Compound & Space group & System & Theory & Result \\
\hline
Ca$_5$SbP$_2$ & Fmmm & substitutional Bi on the P site (BiP), substitution level 1/8 & DFT-r2SCAN & N(E) within ~0.4 eV of E$_F$ 0.275 states/eV per atom \\
MgNi$_2$In$_4$ & R$\bar{3}$m & - & r2SCAN+rVV10 & ΔE$_f$ -0.1 eV per atom \\